| Formula | Symmetry | Case | observed | Theory | Remark | Result |
|---|---|---|---|---|---|---|
| cubic SrTiO3 | Pm-3m | - | smallest direct gap = 3.75 eV (cubic perovskite) | SOGGA11-X | - | calculated direct gap Eg,dir 5.875 eV; median energy of optical excitations 10.75 eV |
| CsKMnCl4Br2 | I-4m2, No. 119 | - | - | DFT (r2SCAN) | - | largest atomic spin magnetic moment 3.137 μB |
| Nb3Co8Pt | P3m1, No. 156 | - | - | MGGAC | - | calculated Eg 0.00 eV |
| Co4PtNi | Pmm2, No. 25 | - | - | PBEsol+DMFT | - | largest lasting magnetic moment of any d shell in the paramagnetic regime 0.946 μB; maximum instantaneous local moment of a d shell 1.670 μB; effective mass enhancement 2.318 |
| BaSrMnZn2As2O2 | I4mm, No. 107 | (001) biaxial strain, ε = +1% | - | DFT (r2SCAN) | - | calculated Eg 0.00 eV |
| Zr3Hf2TiGe2P | Amm2, No. 38 | Amm2-ordered, unlike-pair fraction 67% | - | MACE-MPA-0 (machine-learned potential) | - | cell volume per atom 18.5 A^3/atom |
| Mn2CSb | P6_3/mmc, No. 194 | - | - | OFR2 | - | magnetization M 1.17 μB per atom |
| ZnInAsS | R3m, No. 160 | in the CdInAsS lattice | - | PET-MAD-S 1.6 (machine-learned potential) | - | second-order elastic constant C44 22.45 GPa; isotropic Poisson ratio (VRH) 0.242; longitudinal acoustic velocity (polycrystalline average) 3.911 km/s; transverse acoustic velocity vT in polycrystalline form 2.281 km/s; ΘD (elastic) 251.0 K |
| CaC2-type yttrium dicarbide | - | sheared by +1.8% between the [100] and [001] axes | unstrained YC2 (CaC2 type (C11a), body-centred tetragonal, I4/mmm): band gap = 0 eV (a metal, no gap) | r2SCAN+D3(BJ)+SOC | - | calculated Eg 0.00 eV |
| Zr2Ta2CN3 | Imm2, No. 44 | - | - | hybrid DFT (HSE06) | doubtful: it includes the strain energy of another functional's geometry | ΔEf -0.98 eV atom⁻¹ |
| chalcopyrite AuInSe2 | - | - | - | TM | - | calculated Eg 0.00 eV |
| ZnHfO3 | R-3, No. 148 | under 6 GPa | - | DFT (PBEsol) | doubtful | hole effective mass (harmonic mean over directions) 1.549 mₑ |
| BaPt3B | P4mm, No. 99 | - | - | DFT (r2SCAN) | - | bulk modulus 140 GPa |
| Ru7Rh2Ni | P3m1, No. 156 | (0001) biaxial strain, ε∥ = -4.5%, ε⊥ = 0 | - | hybrid DFT (HSE06) | - | calculated Eg 0.00 eV |
| Ga13P2 | R-3m | - | - | DFT (PBEsol) | - | electronic DOS in a window of about ±0.4 eV centered on the Fermi energy 0.388 states/eV per atom |
| C10H8FNO2S | P-1 | - | - | DFT (LDA) | doubtful: it includes the strain energy of another functional's geometry | ΔEf -0.20 eV atom⁻¹ |
| K2Li2MoO4 | C2/m, No. 12 | - | - | HISS | - | largest atomic spin magnetic moment 1.303 μB |
| Pd5Ag2Cu2Sn3 | Imm2, No. 44 | - | - | hybrid DFT (HSE06) | - | electronic DOS in a window of about ±0.4 eV centered on the Fermi energy 0.296 states/eV per atom |
| Ti2CN | C2/m | +1.5% uniaxial strain along [100] | - | DFT (r2SCAN) | - | cell volume per atom 9.9 A^3/atom |
| Y6IrO12 | R-3, No. 148 | +3% uniaxial deformation along [0001] | - | DFT (PBEsol) | - | magnetization M 0.16 μB per atom |
| ordered Mg0.25Cd0.25Zn0.5O | Pmm2, No. 25 | - | - | MACE-MPA-0 (machine-learned potential) | - | lowest Γ-point phonon frequency excluding acoustic modes (imaginary reported as negative) 72.90 cm-1 |
| ordered Cd0.5Hg0.25Zn0.25Se | Pm, No. 6 | - | - | DFT (PBEsol) | - | energy relative to the ordered Amm2 structure -1.658 meV per atom |
| C14H14Cl2N2O4Pt | C2/c, No. 15 | - | - | HSE06+D3 | - | calculated direct gap Eg,dir 3.353 eV |
| aluminum tetraoxycarbide | Cmc2_1, No. 36 | sheared by +4.5% between the [010] and [100] axes | unstrained Al4CO4 (orthorhombic): refractive index = 2.01 (at 589 nm, greatest principal value) | DD-RSH-CAM | - | photon energy at which the absorption coefficient reaches 10 μm⁻¹ 7.287 eV; reflectance R at λ = 589 nm 6.479 %; refractive index at a wavelength of 589 nm 1.683; Im(ñ) at 589 nm 0.000; refractive index at a wavelength of 193 nm 1.944; Im(ñ) at 193 nm 0.000 |
| Rb3CrO8 | I-42m, No. 121 | - | - | RS-DDH | - | calculated Eg 5.42 eV |
| PbMgSe2 | P4/mmm, No. 123 | - | - | DFT (r2SCAN) | - | cell volume per atom 23.4 A^3/atom |
| In4SiO8 | C2/m, No. 12 | under 4 GPa | - | DFT (r2SCAN) | - | cell volume per atom 12.4 A^3/atom |
| Cd2HgTe3 | P3m1, No. 156 | - | - | Stillinger-Weber (force field) | - | GH 17.98 GPa; E_Hill 47.26 GPa; second-order elastic constant C11 68.68 GPa; second-order elastic constant C12 30.64 GPa; second-order elastic constant C13 28.21 GPa; second-order elastic constant C33 70.98 GPa |
| bismuth oxyfluoride | R-3m, No. 166 | sheared by +4.5% between the [1-100] and [0001] axes | unstrained BiOF (matlockite (PbFCl) type, P4/nmm): band gap = 3.6 eV | r2SCANh | - | calculated direct gap Eg,dir 4.412 eV |
| Ru2CoPt4Cu | P4/mmm, No. 123 | (001) biaxial strain, ε = -0.5% | - | DFT (r2SCAN) | doubtful | orbital moment of the most magnetic element 0.077 μB; ΔE vs. the undeformed cell 0.672 meV per atom; direction-averaged in-plane stress σip (positive for tension) -1.373 GPa |
| C16H11BrO | P1, No. 1 | - | - | RS-DDH | - | calculated Eg 4.07 eV |
| V5CoSi2 | P-4m2, No. 115 | - | - | DFT (PBEsol) | without LO-TO splitting | highest Γ-point phonon frequency 404 cm-1 |